the aqueous oxidation of the Ge-H bond of Ge(SiH3)3-H (a cluster model of SiGe) by H2SO5, 3 further explicit waters, etchant at 1 mol/L, its parts already together, one-step oxidation | PBE0-D3(BJ)/SMD//B3LYP-D4 (remark: this method missed its lab check; B3LYP-D4 and ωB97M-V disagree, so the saddle may be misplaced; ωB97M-V's barriers for Ge and SiGe are far above those from measured etch rates) | Gibbs free energy barrier at 25 °C (largest rise from the reactants or any preceding minimum): 92.4 kJ mol⁻¹ | log₁₀(k_TST/s⁻¹) per bond (25 °C, [preassociated etchant] = 1 M): -3.4
MoO2Cl–Cl bond-breaking step MoO2Cl2* → MoO2Cl* + Cl* on Si-terminated t-MoSi2(112) with 4.0 N(CH3)2 nm⁻² preadsorbed, supercell area of 1.24 nm² | harmonic transition-state theory on r2SCAN+rVV10//rev-vdW-DF2 (remark: the same calculation in rev-vdW-DF2 missed its lab check on clean surfaces' barriers; the surface itself rearranges; it may split as it lands; the saddle has no imaginary mode on a rigid slab; may be too fast, as any rise to the separated fragments isn't counted) | log10 of the rate constant of the forward reaction in s⁻¹ at 200 °C: 10.0 | log10 of the rate constant of the forward reaction in s⁻¹ at 300 °C: 10.5 | log10 of the rate constant of the forward reaction in s⁻¹ at 400 °C: 10.8
ZrSiO4 (I41/amd), vacancy of Si next to interstitial H, charge -3 | r²SCAN | Bader effective charge of an individual Zr atom at a distance of 3.2 Å from the defect center: 2.73 e | Bader effective charge of an individual O atom at a distance of 3.2 Å from the defect center: -1.49 e | average partial charge from Bader analysis of 4 oxygen atoms 3.3 Å away from the defect center: -1.49 e | Bader effective charge of an individual Si atom at a distance of 3.4 Å from the defect center: 3.18 e | Bader effective charge of an individual O atom at a distance of 3.4 Å from the defect center: -1.49 e | average partial charge from Bader analysis of 2 zirconium atoms 3.6 Å away from the defect center: 2.67 e
the reaction CH3C(CH2)(CH3)NH2* + O* → CH3C(CH)(CH3)NH2* + OH* on W(110) | RPBE//rev-vdW-DF2 (remark: not checked against measurements) | reaction energy with each species adsorbed separately: 0.68 eV
reaction Pt(Cp)* → Pt* + (Cp)* on Pt(111) | harmonic transition-state theory on RPBE//rev-vdW-DF2 | log10 of the rate constant of the forward reaction in s⁻¹ at 200 °C: -2.4 | log10 of the rate constant of the forward reaction in s⁻¹ at 300 °C: -0.1 | log10 of the rate constant of the forward reaction in s⁻¹ at 400 °C: 1.6 | log₁₀(k_−1/s⁻¹), reverse step, per site with θ = 1 for each reacting adsorbate, T = 300 °C: 8.4
amorphous InGaZnO4 (cooled at 270 K/ps), O atom (bonded to 1 In, 1 Ga and 1 Zn; 2.76 Å from the defect) at an O vacancy with one H 3.6 Å away (charge -1; as H on metal; the missing O was bonded to 2 In and 1 Ga; the metals nearest to the vacant site are Zn at 1.5 Å, In at 1.9 Å, Zn at 2.1 Å, Zn at 2.6 Å and Ga at 3.0 Å) | r²SCAN (remark: not checked against measurements; a learned potential made the glass; metals trap two of the electrons, and in HSE06 such forms are almost never as stable as charge +1; includes a lasting rearrangement of the glass; without the cell's charged background, about 0.2 eV higher per unit of positive charge; with the core hole its sign may differ) | initial-state O 1s core-level binding energy shift relative to the O average in the defect-free film: 0.07 eV | O 1s binding energy shift in the initial-state approximation, relative to the same atom without the defect: -0.18 eV
V_Ga close to the coherent Al0.5Ga0.5N/GaN(0001) heterointerface, Al0.5Ga0.5N strained to GaN, GaN (0001) Ga-face against Al0.5Ga0.5N, interface 1, 3.6 Å into GaN, site bonded to 4 N | HSE (remark: one site in one model; a metastable level; the defect moves or rebonds away from this site; a broken-symmetry spin state; this method missed its lab check) | ε(+2/+1) − E_VBM, GaN: 0.94 eV | trap level (+2/+1) below E_C of GaN: 2.27 eV | ε(+2/+1) − E_VBM, Al0.5Ga0.5N: 1.37 eV | trap level (+2/+1) below E_C of Al0.5Ga0.5N: 2.78 eV
monoclinic hafnium dioxide, point defect Se_{O}, charge -1, spin 1/2, on the O site with 3 Hf at a mean 2.08 Å, about C1 symmetry, nucleus: O with 3 Hf at 2.03 to 2.18 Å, 2.18 Å from the atom with the most spin | HSE | smallest-magnitude principal value of the ¹⁷O hyperfine tensor: -0.04 MHz | principal component of A(¹⁷O) with the second-largest magnitude: -1.02 MHz | largest-magnitude principal value of the ¹⁷O hyperfine tensor: -7.60 MHz | core-polarization contribution to the ¹⁷O isotropic hyperfine coupling constant: 0.62 MHz
gas-phase reaction Pt(C5Me5)2 → Pt(C5Me5) + C5Me5 | a collision-limit estimate on ωB97M-V//PBE0-D3(BJ) (remark: not checked against measurements) | upper bound on log10(k∞/s⁻¹) at 200 °C: -16.2 | upper bound on log10(k∞/s⁻¹) at 300 °C: -9.8 | upper bound on log10(k∞/s⁻¹) at 400 °C: -5.2
the aqueous oxidation of the Si-Si bond of SiH(OH)-SiH2 in the ring SiH(OH)(SiH2)3 (a cluster model of amorphous silicon) by H2O2, 3 further explicit waters, etchant at 1 mol/L, multistep oxidation | LC-ωPBE-D3(BJ)/SMD//B3LYP-D4 (remark: this method missed its lab check; the change with temperature is unreliable) | common logarithm of the transition-state theory (TST) rate per bond per second in 1 molar etchant at 80 °C: -2.8
gaseous GaH2Me, name: dihydrido(methyl)gallium | binary-encounter-Bethe (BEB) theory on G0W0 levels//ωB97X-D3(BJ) (remark: not checked against measurements) | rate coefficient for ionization by electron impact (Maxwell–Boltzmann distribution, k_BT_e = 2 eV): 1.7e-16 m³/s | rate coefficient for ionization by electron impact (Maxwell–Boltzmann distribution, k_BT_e = 3 eV): 1.5e-15 m³/s | rate coefficient for ionization by electron impact (Maxwell–Boltzmann distribution, k_BT_e = 5 eV): 1e-14 m³/s | rate coefficient for ionization by electron impact (Maxwell–Boltzmann distribution, k_BT_e = 10 eV): 5.3e-14 m³/s
rutile-type TiO2 with 4 Mg and 8 Sb substituted on the Ti sublattice per 12-formula-unit cell, most stable ordering found, relaxed to zero stress, space group P42/mnm, a ≤ b in the undistorted rutile cell, single domain at 0 K, clamped lattice | r2SCAN+rVV10 with PBEsol's Born charges and ε∞ (remark: this method missed its lab check; undoped rutile TiO2 comes out much too soft) | effective k value along b over ±1 MV/cm: 10.9 | b-axis polarisation at 1 MV/cm relative to zero field: 0.88 μC/cm2 | ESD at 1 MV/cm along b: 0.43 J/cm³
SrO in the rock-salt structure with Be occupying 4 of the 16 Sr sites in the cell, one SQS supercell relaxed to zero stress, P1 symmetry, pseudocubic a ≤ b ≤ c | LDA (remark: not checked against measurements) | lattice parameter a: 4.915 Å | length of lattice vector b: 4.958 Å | cell parameter along the c axis: 5.030 Å | formula-unit volume: 30.42 Å3 | maximum deviation from 90° of the angles between lattice vectors: 6.4 °
P63mc phase of ZnO incorporating 1.2×10²¹ As atoms per cm³ in place of 2.78% of its Zn atoms, neutral dopants in periodic images, cell of undoped host at r2SCAN, C_s, no SOC | TASK on r2SCAN geometries (remark: the same calculation in HSE06 missed its lab check; another form is close in energy, and other methods may prefer it) | cc component of the optical mass tensor for undoped host bands rigidly filled to the same electron density: 0.447 m_e | optical effective mass normal to c of the undoped host at the same electron density in the rigid-band approximation: 0.467 m_e
CoCl2(10-14) with one added CoCl2 unit, reaction Co(CH3CN)* + 2 Cl* → CoCl2(CH3CN)(g) at the added Co atom (originally bonded to 4 Cl), 1.49 nm² cell | RPBE//r2SCAN+rVV10 (remark: not checked against measurements; its electronic state is in doubt) | ΔE_des of the etch product: 0.49 eV
copper (Fm-3m, #225), In randomly substituted for Cu, 5.8 for every 100 atomic sites of the perfect crystal | GGA-PBEsol | closest In···In contact: 2.82 Å | minimum In–Cu nearest-neighbor distance: 2.52 Å | closest Cu···Cu contact: 2.41 Å
Si dangling bond (backed by three C) with added S near the interface of nitrided SiO2 on the polar faces of 4H-SiC, 0.7 Å into 4H-SiC from interface 1, Si face (0001) of 4H-SiC against nitrided SiO2 | HSE (remark: one site in one model; its depth differs with its charge; this method missed its lab check) | isotropic S-33 hyperfine coupling constant of the atom with the largest spin density, charge state 0: 10.9 MHz
monoclinic zirconium oxide, Si_{Zr}-Y_{Zr} pair, charge 0, spin 1/2, about C1 symmetry, nucleus: Y with 7 O at 2.14 to 2.39 Å, part of the defect, 4.01 Å from the atom with the most spin | DD-PBE0 on HSE06 geometries (remark: a lower, rearranged state exists; the isotropic part lacks core polarization) | A_iso(⁸⁹Y): 0.18 MHz | anisotropic ⁸⁹Y hyperfine parameter b (A∥ = a + 2b): -0.03 MHz
Ti3AlC(001)/m-HfO2(001)/Ti3AlC(001) stack, Al atom (bonded to 1 O at 1.86 Å and 7 Ti at 2.79 to 3.07 Å; bonded to the added O; in the electrode's outer plane) at interstitial O (1.9 Å into the monoclinic HfO2(001) from the electrode's outer plane) in a stack | LAK ΔSCF on r2SCAN geometries (remark: atoms' shifts narrowly missed their lab check; one small model of the interface; the stack's own moments are left out) | Al 2p XPS peak position in binding energy (E_F = 0, calibrated to one measured peak): 72.88 eV
bare α-Al2O3(1-102), etch step CF3I(g) → CF3 (on 1 Al and 1 O) + I (on 2 Al) (CF3I breaking its C-I bond), 1.22 nm² cell | HSE06-D3(BJ)//r2SCAN+rVV10 | calculated pre-reaction bandgap of the thin slab with surface states: 5.75 eV | slab HOMO energy vs. vacuum before the reaction step: -7.39 eV | lowest unoccupied level of the slab relative to the vacuum level before reaction: -1.64 eV | calculated E_gap (thin slab, incl. surface states, TS): 2.75 eV | calculated band gap of the thin slab with adsorbed products, including surface states: 4.33 eV
MFM capacitor at 0 V (ferroelectric: tetragonal P4mm BaTiO3 (001), both electrodes: Pt (001)), 17 cation planes thick, ending in BaO, fcc Pt strained to fit the film, abrupt single-domain model, with Ca in place of all the outermost cations at its top interface, polarized away from the top interface, reached by spontaneous reversal from the opposite polarity | LDA on r2SCAN+rVV10 geometries (remark: not checked against measurements) | shift of the top interface's electron barrier from the stoichiometric interface's (with the stoichiometric capacitor polarized the opposite way): -0.05 eV
4H-SiC(0001), with one H on each top Si atom, etch step (*C)3Si• + SF4(g) → (*C)3SiF + SF3(g) (the dangling bond taking F from SF4), 0.98 nm² cell | HSE06-D3(BJ)//r2SCAN+rVV10 with a ωB97M-V cluster correction (remark: not checked against measurements; on the hexagonally stacked one of this polytype's two terraces) | E_ads = E(surface + reactant) − E(surface) − E(reactant): -0.23 eV | adsorbed product complex energy with respect to the isolated reactants: -2.93 eV
β-trisilicon tetranitride (P6_3/m, #176), point defect Tc_{Si}, charge -2, spin 1/2, about C1 symmetry, nucleus: Si with 4 N at 1.64 to 1.77 Å, 3.03 Å from the atom with the most spin | DD-PBE0 on HSE06 geometries | Voronoi spin population of the atom: 0.017 electrons
wurtzite AlN (P63mc), interstitial Ni, charge +1, 1 unpaired electron, no free-carrier scattering, 1e20 defects/cm³, 300 K, relaxation-time approximation | HSE06 (partly with r2SCAN force constants) + T-matrix and Boltzmann transport (remark: the same calculation in r2SCAN missed its lab check on dopants that give free carriers; the defect's scattering is probably a little low; leaves out scattering by the defect's spin or reorientation) | 50% accumulation frequency of the lattice thermal conductivity: 5.8 THz | phonon MFP Λ at κ_cum/κ_L = 50%: 78 nm